{"formula": "wurtzite GaN with Sc on 50% of the cation sites, with the dopants filling adjacent basal planes in turn", "case": "stress-free, Ga24Sc24N48 cell, uniform polarization reversal through the layered hexagonal structure", "xc": "r2SCAN", "spontaneous polarization Ps (half the switched charge along c) [μC/cm2]": 114.3}